HSE predicts that tetragonal Bi2Dy2Pr2O8BrCl [P4mm] (remark: 4f moments left out) has a net magnetic moment μ of 0.00 μB per atom.
r²SCAN predicts that Ta2Zn3Ga14Ge [R-3m] has a net magnetic moment μ of 0.00 μB per atom.